Computed values

Q: What does transition-state theory on HSE06-D3(BJ) on r2SCAN+rVV10 geometries give for one Xe atom on substrate-free graphene with a hexagonal six-vacancy cluster and N_C substitutions at its 6 rim sites (remark: not checked against measurements; rough, by a factor of ten or more; no tunnelling)?
A: The log10(k/s⁻¹) for crossing the permeation barrier, per pore, from the gas at 1 bar and 25 °C is -28.0 and the log10(k/s⁻¹) for crossing the permeation barrier, per pore, from the gas at 1 bar and 400 °C is -9.2.

Task: estimate the transition-state theory on r2SCAN+rVV10 result for one Ne atom on free-standing monolayer h-BN with a ten-atom hole (two fused rings) whose 8 rim atoms each carry one H (the relaxed defect's two sides differ, and one is called the upper) (remark: not checked against measurements; rough, by a factor of ten or more; no tunnelling).
Answer: log10(k/s⁻¹) for crossing the permeation barrier, per pore, from the gas at 1 bar and 25 °C 6.1, log10(A/s⁻¹) for barrier crossing through the sheet, per pore, from the gas at 1 bar and 25 °C 6.5, log10(k/s⁻¹) for crossing the permeation barrier, per pore, from the gas at 1 bar and 400 °C 6.5 and log10(A/s⁻¹) for barrier crossing through the sheet, per pore, from the gas at 1 bar and 400 °C 6.7

Task: estimate the transition-state theory on HSE06-D3(BJ) on r2SCAN+rVV10 geometries result for a single Cl₂ molecule on freestanding graphene with a pore formed by removing one six-carbon ring and substituting N for the 6 edge atoms (remark: not checked against measurements; rough, by a factor of ten or more; no tunnelling).
Answer: log10(k/s⁻¹) for crossing the permeation barrier, per pore, from the gas at 1 bar and 25 °C -9.1 and log10(k/s⁻¹) for crossing the permeation barrier, per pore, from the gas at 1 bar and 400 °C -1.3

Task: estimate the transition-state theory on RPBE-D3(0) on r2SCAN+rVV10 geometries result for one He atom on free-standing graphene with a 21.8° tilt boundary of pentagons and heptagons (remark: not checked against measurements; rough, by a factor of ten or more; no tunnelling).
Answer: log10(k/s⁻¹) for crossing the permeation barrier, per pore, from the gas at 1 bar and 25 °C -92.7 and log10(k/s⁻¹) for crossing the permeation barrier, per pore, from the gas at 1 bar and 400 °C -37.5